Computed values

Within r2SCAN+rVV10 + harmonic transition-state theory on rescaled rev-vdW-DF2 geometries and vibrations, outward diffusion of N at the Si-terminated tetragonal MoSi2(112) surface (the most weakly bound atom of an adsorbed layer of 4.8 N atoms/nm² (4 per cell), with the others left on the surface, from its most stable site up to 2.15 Å deep to that on the surface) (remark: not checked against measurements) is found to have a decadic logarithm of the 200 °C rate coefficient in s⁻¹ of 8.5, a decadic logarithm of the 300 °C rate coefficient in s⁻¹ of 9.3 and a decadic logarithm of the 400 °C rate coefficient in s⁻¹ of 9.9.